r2SCAN meta-GGA predicts that the (110) surface of CoScCrO4 in Imma (remark: may be polar) has a surface energy σ of 1.49 J/m^2.
r2SCAN meta-GGA predicts that the (01-15) face of Gd-Rh compound GdRh3 in R-3m has a surface energy σ of 1.92 J/m^2.
r2SCAN+rVV10 gives the (201) face of Nb3W2Si3C in C2/m a surface energy σ of 2.76 J/m^2.
r2SCAN meta-GGA predicts that the (101) face of Ag16Mg7SnGe8Se32 in P-4 has a surface energy σ of 0.38 J/m^2.
r2SCAN meta-GGA gives the (001) surface of TiAgGe2 in P-1 a surface energy σ of 0.80 J/m^2.
r2SCAN meta-GGA gives the (131) face of praseodymium nickel germanide PrNiGe2 in Cmcm (spin polarization neglected) a surface energy σ of 1.13 J/m^2.
r2SCAN meta-GGA predicts that the (001) face of ordered Mg0.25Zn0.75Se in I-42m has a surface energy σ of 0.57 J/m^2.
r2SCAN meta-GGA predicts that the (103) surface of V3Mn5Si16 in I4/mmm has a surface energy σ of 1.92 J/m^2.